Calculated properties

HSE06 predicts that in-plane F_Se + V_Se pair in a suspended 2H-WSe2 monolayer (remark: such values missed their lab check) has a transition level above valence band (-1/-2) of 2.50 eV, a transition level below conduction band (-1/-2) of -0.43 eV and a transition level relative to the vacuum level (-1/-2) of -2.97 eV.
DD-r2SCAN predicts that an Au atom occupying a Hf lattice site (AuHf) in monoclinic HfO2 (spin-polarized, total moment 1 μB at charge state 0 and 0 μB at charge state -1) (remark: one charge is never the lowest (negative U)) has a transition level above valence band (0/-1) of 1.63 eV and a transition level below conduction band (0/-1) of 4.95 eV.
rev-vdW-DF2 gives free-standing 1T-PtSe2 monolayer with Cl at the Se site (remark: such values missed their lab check) a transition level above valence band (+1/0) of 0.63 eV, a transition level below conduction band (+1/0) of 0.67 eV, a transition level relative to the vacuum level (+1/0) of -5.23 eV, a transition level above valence band (0/-1) of 1.53 eV, a transition level below conduction band (0/-1) of -0.23 eV and a transition level relative to the vacuum level (0/-1) of -4.33 eV.
rev-vdW-DF2 gives Mo interstitial within a freestanding 2H-MoSe2 monolayer (remark: the same atoms are lower as another defect; such values missed their lab check) a transition level above valence band (-1/-2) of 2.19 eV, a transition level below conduction band (-1/-2) of -0.70 eV and a transition level relative to the vacuum level (-1/-2) of -3.34 eV.
HSE06 gives a Ti atom occupying a Hf lattice site (TiHf) in HfZrO4 (P21) (ordered phase of the alloy) (remark: less sure for a partly filled d or f shell; the carriers may be the host's own; a charge may not be stable; the host's gap may be too narrow; this method missed its lab check) a transition level above valence band (+2/0) of 1.01 eV and a transition level below conduction band (+2/0) of 4.74 eV.
HISS gives interstitial H (H_i) in beta-Si3N4 (total magnetic moment 1 μB for q = 0 and 0 μB for q = -1, metastable configuration at q = 0) (remark: one charge is never the lowest (negative U); this method missed its lab check) a transition level above valence band (0/-1) of 2.39 eV and a transition level below conduction band (0/-1) of 4.23 eV.
r2SCAN predicts that a substitutional Mn impurity (MnSi) in Si (lowest formation energy configuration for each q) has a transition level above valence band (+1/0) of 0.16 eV, a pressure coefficient of the transition level's height above the valence band (+1/0) of 0 meV/GPa and a pressure coefficient of the transition level's depth below the conduction band (+1/0) of -17 meV/GPa. As measured, Si (Fd-3m) has a defect level above the valence band of 0.39 eV (for Mn, substitutional Mn, single donor (0/+) transition).
DD-PBE0 on r2SCAN geometries gives Cu interstitial in a-Hf2Si2O5N2 (energetically preferred site of each cell, arithmetic mean over cells) (remark: not checked against measurements; a learned potential made the glass) a transition level above valence band (+2/+1) of 1.76 eV and a transition level above valence band (+1/-1) of 3.55 eV.
r2SCAN gives a S atom occupying an O lattice site (SO) in InGaZnO4 (P2/m) (cations ordered, O site, first shell of 1 Ga + 3 In with mean distance 2.15 Å, m_tot = 1 μB at q = +5 and 0 μB at q = +4, metastable (not lowest-energy) state at q = +4) (remark: it has rearranged away from the named sites; one charge is never the lowest (negative U); an unsure charge correction; one charge would lose its carrier to a band; this method missed its lab check) a transition level above valence band (+5/+4) of -0.62 eV and a transition level below conduction band (+5/+4) of 2.41 eV.
DD-r2SCAN predicts that Al on In's site in bixbyite In2O3 (Ia-3) (on the In site with 6 O neighbours at a mean 2.18 Å, net spin 1 μB at charge +1 and 0 μB at charge 0, in a metastable form at charge +1) (remark: the host itself traps this carrier about as well) has a transition level above valence band (+1/0) of 0.86 eV and a transition level below conduction band (+1/0) of 2.66 eV.
r2SCAN with HSE06 band edges predicts that interstitial Cu (Cu_i) in cubic Y2O3 (remark: a lower state may be missing; less sure for a partly filled d or f shell; the carriers may be the host's own; the host's gap may be too narrow) has a transition level above valence band (+2/+1) of 1.33 eV and a transition level below conduction band (+2/+1) of 4.32 eV.
HSE06 predicts that Ti on Si's site in Si2N2O (Cmc21) (in its lowest form at each charge) (remark: not checked against measurements) has a transition level above valence band (0/-1) of 4.30 eV, a pressure coefficient of the transition level's height above the valence band (0/-1) of 30 meV/GPa and a pressure coefficient of the transition level's depth below the conduction band (0/-1) of 28 meV/GPa.
r2SCAN with HSE06 band edges predicts that interstitial Cl (Cl_i) in InAl7N8 (Cm) (ordered phase of the alloy) (remark: a lower state may be missing; not converged with the cell's size; the host's gap may be too narrow) has a transition level above valence band (+1/0) of 3.03 eV, a transition level below conduction band (+1/0) of 1.50 eV, a transition level above valence band (0/-1) of 3.33 eV and a transition level below conduction band (0/-1) of 1.20 eV.
DD-r2SCAN gives an Y atom occupying a Ge lattice site (YGe) in rutile GeO2 (lowest formation energy configuration for each q) (remark: not checked against measurements) a transition level above valence band (0/-1) of 0.96 eV, a pressure coefficient of the transition level's height above the valence band (0/-1) of 0 meV/GPa and a pressure coefficient of the transition level's depth below the conduction band (0/-1) of 52 meV/GPa.
HSE06 gives interstitial Pt (Pt_i) in tetragonal ZrO2 (remark: a lower state may be missing; spin-orbit coupling matters here, and is left out; less sure for a partly filled d or f shell; the host's gap may be too narrow; this method missed its lab check) a transition level above valence band (+4/+2) of 2.59 eV, a transition level below conduction band (+4/+2) of 3.15 eV, a transition level above valence band (+2/0) of 3.53 eV and a transition level below conduction band (+2/0) of 2.21 eV.
G0W0 from r2SCAN + r2SCAN+rVV10 relaxation energies gives Bi on B's site in h-BN (P63/mmc) (remark: spin-orbit coupling matters here, and is left out; the host's gap may be too narrow; not converged with the cell's size; not checked against measurements) a transition level above valence band (+1/0) of 0.49 eV and a transition level above valence band (0/-2) of 5.18 eV.
r2SCAN+rVV10 + spin-orbit coupling gives substitutional Ru on the Mo site in freestanding 2H-MoS2 monolayer (remark: such values missed their lab check) a transition level above valence band (+2/+1) of -0.21 eV, a transition level below conduction band (+2/+1) of 1.94 eV, a transition level relative to the vacuum level (+2/+1) of -6.33 eV, a transition level above valence band (+1/0) of 0.70 eV, a transition level below conduction band (+1/0) of 1.03 eV and a transition level relative to the vacuum level (+1/0) of -5.42 eV.
DD-RSH-CAM gives interstitial Mg (Mg_i) in α-quartz SiO2 (remark: a lower state may be missing; the host's gap may be too wide; this method missed its lab check) a transition level above valence band (+2/0) of 7.66 eV and a transition level below conduction band (+2/0) of 3.26 eV.
DD-r2SCAN gives technetium at the gallium position in β-gallium oxide (on the Ga site with 6 O neighbours at a mean 2.00 Å, net spin 3 μB at charge +1 and 2 μB at charge 0) a transition level above valence band (+1/0) of 4.28 eV and a transition level below conduction band (+1/0) of 1.26 eV.
r2SCAN predicts that interstitial Ni in 4H-SiC (P63mc) (in its lowest form at each charge) (remark: one charge would lose its carrier to a band; not checked against measurements) has a transition level above valence band (+2/+1) of -0.18 eV, a pressure coefficient of the transition level's height above the valence band (+2/+1) of 8 meV/GPa and a pressure coefficient of the transition level's depth below the conduction band (+2/+1) of -6 meV/GPa.
r2SCAN with HSE06 band edges gives a C atom occupying a F lattice site (CF) in rutile MgF2 (P42/mnm) (remark: the host's gap may be too narrow) a transition level above valence band (-1/-2) of 9.15 eV and a transition level below conduction band (-1/-2) of 0.31 eV.
r2SCAN predicts that one Na interstitial in organosilicate glass (SiCOH) with one CH3 per Si (energetically preferred site of each cell, arithmetic mean over cells) (remark: not checked against measurements; the glass is a bond-switching model) has a transition level above valence band (+1/0) of 5.12 eV.
HSE06 predicts that W on C's site in C (Fd-3m) (in its lowest form at each charge) has a transition level above valence band (0/-1) of 4.27 eV, a pressure coefficient of the transition level's height above the valence band (0/-1) of 1 meV/GPa and a pressure coefficient of the transition level's depth below the conduction band (0/-1) of 4 meV/GPa.
r2SCAN+rVV10 + spin-orbit coupling predicts that H adatom adjacent to a vacant W site in suspended monolayer 2H-WS2 (remark: such values missed their lab check) has a transition level above valence band (-1/-2) of 1.94 eV, a transition level below conduction band (-1/-2) of -0.23 eV and a transition level relative to the vacuum level (-1/-2) of -3.78 eV.